{"formula": "α-cristobalite SiO2(101) slab bearing 4.9 single silanols (≡Si-OH) per square nanometer of surface", "case": "band of the Si-O stretch of OH bonded to Si (mixed with the motion of the slab's own bonds; the higher in wavenumber of 2 such; 2 modes per cell) at the reacting site after the step O-SiMe3* + SiCl4 → O-SiCl3* + SiMe3Cl (earlier: SiMe3(NMe2) binds at O-H and loses NMe2 as HNMe2), simulation cell of 1.6 nm²", "xc": "HSE06-D3(BJ)", "remark": "the product may have lower forms", "average interatomic distance in the bonds that stretch [Å]": 1.614}
{"formula": "HfO2(-111) (monoclinic, hydroxylated, terminal OH 2.3/nm², bridging OH 2.3/nm²)", "case": "band of the Hf-O stretch of OH bonded to two Hf (mixed with the Hf-F stretch of F bonded to Hf and W; the higher in wavenumber of 2 such; one mode per cell) at the reacting site after the step O-H* + WF6 → O-WF5* + HF, simulation cell of 1.3 nm²", "xc": "rev-vdW-DF2", "remark": "other bonds also changed, which the equation doesn't show; the product may have lower forms", "average interatomic distance in the bonds that stretch [Å]": 2.100}
{"formula": "bare (0001)-oriented Ru", "case": "band of the Mo-O stretch of O bonded to Mo and Ru (one mode per cell) at the reacting site after the step MoO2Cl* → MoO2* + Cl* (earlier: MoO2Cl2 dissociates at its bond to Cl), simulation cell of 1.0 nm²", "xc": "rev-vdW-DF2", "remark": "the product may have lower forms", "average interatomic distance in the bonds that stretch [Å]": 1.816}
{"formula": "clean Si(001)-2×1", "case": "band of the antisymmetric N-H stretch of NH2 bonded to Ge (one mode per cell) at the reacting site after the step NH3(g) → NH2* + H* (at neighbouring atoms of two dimers in one row (bare Ge and bare Ge)), 2.4 nm² cell", "xc": "rev-vdW-DF2", "remark": "the product may have lower forms", "average interatomic distance in the bonds that stretch [Å]": 1.025}